First-principles data

α-cristobalite SiO2(101) surface with 4.9 single silanol groups per nm², Si atom (in a molecule with no bond to the surface; bonded to 3 O and C) of intact adsorbed SiMe(OMe)3, 0.61 nm⁻² coverage by HSE06 ΔSCF on r2SCAN+rVV10 geometries (remark: its lab check passed, but had no case like this) => Si 2p3/2 core ionization energy (relative to the vacuum level of the surface with no adsorbate, calibrated using one experimental peak) 108.29 eV, ΔBE(Si 2p3/2) vs. the substrate peak -0.40 eV
AlN(0001) with 3/4 ML of F (1 ML = one per top-layer Al atom), surface F atom (bonded to Al, and to Si of the adsorbate; 0.1 Å below the adsorbate-free surface's top heavy atom) beside intact adsorbed SiCl4, 1.00 nm⁻² coverage by HSE06 ΔSCF on r2SCAN+rVV10 geometries (remark: its lab check passed, but had no case like this; the slab has an unscreened polarization field; the slab's own field lowers the top's lines by roughly 0.55 eV against the substrate's; at best metastable, as a reacted form is lower; a bond of the surface opens) => F 1s core ionization energy (relative to the vacuum level of the surface with no adsorbate, calibrated using one experimental peak) 694.62 eV
Al-substituting Co at the [001] symmetric tilt Σ5 (210) grain boundary in CsCl-type RuAl, solute swapped for an Al atom 3.5 Å from the plane of the boundary, one per 1.19 nm² of boundary area by DFT (r2SCAN) (remark: not checked against measurements) => impurity segregation energy with respect to a substitutional lattice site in bulk RuAl (negative if bound) 0.07 eV
diamond cubic Si (space group #227), Cl on a lattice site, charge 0, spin 1/2, about C1 symmetry, nucleus: Si with 3 Si at 2.31 to 2.32 Å, with the most spin by DD-PBE0 on HSE06 geometries (remark: may be spin-contaminated; the isotropic part lacks core polarization) => ²⁹Si a_iso -180 MHz, anisotropic ²⁹Si hyperfine constant b (A∥ = a + 2b) -46.9 MHz
ferroelectric orthorhombic HfO2, substitutional Si on the Hf site paired with substitutional Sc on the Hf site, charge 0, spin 1/2, about C1 symmetry, nucleus: Sc with 7 O at 2.03 to 2.57 Å, part of the defect, 2.57 Å from the atom with the most spin by DD-PBE0 on HSE06 geometries (remark: not checked against measurements; a lower, rearranged state exists; the electron may be partly the host's own) => ⁴⁵Sc quadrupolar coupling constant CQ -33.4 MHz
ordered Mg0.125Zn0.875Se (space group #216), substitutional C on the Se site, ordered-alloy host, Wyckoff position 16e, coordinated by 3 Zn and 1 Mg (mean bond length 2.47 Å) by G0W0 from r2SCAN + r2SCAN relaxation energies (remark: the host's gap may be too narrow; not converged with the cell's size; not checked against measurements) => ε(-1/-2) − Ev 2.06 eV
layered hexagonal (held flat) ZnO with Na on 4.17% of the cation sites and In on 4.17% of the cation sites, stress-free, one quasi-random Zn44Na2In2O48 cell by r2SCAN+rVV10 (remark: not checked against measurements) => a lattice parameter 3.441 Å, lattice constant c 4.454 Å
bcc Mo Σ3 (111)[1-10] symmetric tilt grain boundary containing Ge solute, solute swapped for a Mo atom 1.9 Å from the plane of the boundary, one per 0.69 nm² of boundary area by DFT (r2SCAN) (remark: this method missed its lab check) => E_seg relative to a substitutional site in bulk Mo (negative if bound) -0.30 eV
Zn_5 cluster on the clean Ta-terminated θ-TaN(0001) surface, most stable configuration found, no reaction with the surface by r2SCAN+rVV10 (remark: this method missed its lab check; a larger cell may hold a lower, longer shape; the program warned about an electronic state; the slab's magnetism may be an artefact) => energy per atom to break the cluster up completely into isolated adatoms on the surface -0.01 eV, adatom detachment energy (one atom, final state an isolated adatom) 0.14 eV, energy per atom relative to the bulk metal -0.57 eV, cohesive energy per atom of the adsorbed cluster, including its bonding to the surface, vs. free atoms (positive = bound) 2.26 eV, energy to split into supported clusters of 3 and 2 atoms 0.14 eV
tetragonal perovskite PbTiO3, substitutional Ni on the Ti site by DD-RSH-CAM (remark: a lower state may be missing; this method missed its lab check on levels) => emission linewidth at 300 K for hole capture by the -3 charge state 0.64 eV
gaseous RuH(PF3)4, name: hydridotetrakis(trifluorophosphine)ruthenium by binary-encounter-Bethe (BEB) theory on G0W0 levels//ωB97X-D3(BJ) (remark: not checked against measurements) => total electron-impact ionization cross section at 70 eV 27.6 Å², total electron-impact ionization cross section at 100 eV 29.1 Å², total electron-impact ionization cross section at 200 eV 26.0 Å², total electron-impact ionization cross section at 500 eV 16.9 Å², total electron-impact ionization cross section at 1000 eV 10.7 Å²
β-Si3N4 (space group #176), substitutional P on the Si site paired with substitutional Hf on the Si site, charge 0, spin 1/2, about C1 symmetry, nucleus: Si with 4 N at 1.72 to 1.78 Å, 2.88 Å from the atom with the most spin by hybrid DFT (HSE06) (remark: this charge is never the stable one; the isotropic part lacks core polarization) => ²⁹Si HFC Axx (principal value of smallest magnitude) 1.00 MHz, middle principal silicon-29 HFC value by magnitude 1.31 MHz, largest-magnitude principal value of the ²⁹Si hyperfine tensor -29.7 MHz
zinc-blende AlP, substitutional Ag on the Al site by hybrid DFT (HSE06) => r_min(Ag–P), charge state q = +1 2.50 Å, Ag off-site displacement, q = +1 0.01 Å, r_min(Ag–P), charge state q = -2 2.43 Å, Ag off-site displacement, q = -2 0.06 Å
cubic rocksalt (B1) Al0.75Sc0.25N with calcium and hafnium substituting 4.17% and 4.17% of the cations, respectively, fully relaxed, single Al32Sc12Hf2Ca2N48 SQS by r2SCAN+rVV10 => effective number of nearest neighbors of Al 5.8, average bond length lav of Al 2.071 Å, effective number of nearest neighbors of Sc 5.9, average bond length lav of Sc 2.170 Å, effective number of nearest neighbors of Ca 5.9, average bond length lav of Ca 2.275 Å
Si3H8* → SiH3SiH2SiH2* + H* over Si-terminated NbSi2(10-12) in the presence of 3.9 N(CH3)2 per nm², 1.53 nm² surface supercell by harmonic transition-state theory on r2SCAN+rVV10//rev-vdW-DF2 (remark: the same calculation in rev-vdW-DF2 missed its lab check on clean surfaces' barriers; the surface itself rearranges; the layer rearranges into a higher form than its reference, and a lower one may exist; any barrier to entering the layer is left out) => log10 of the reactive sticking probability at 300 °C, assuming no blocking by the layer -1.7
c-[C(CHCH3)CHCHCHCH]* + O* → c-[C(CHCH2)CHCHCHCH]* + OH* on Rh(100) by RPBE//rev-vdW-DF2 (remark: a lower path, on which other bonds change too, may exist) => ETS − EIS, with the reactants adsorbed separately as the initial state 0.95 eV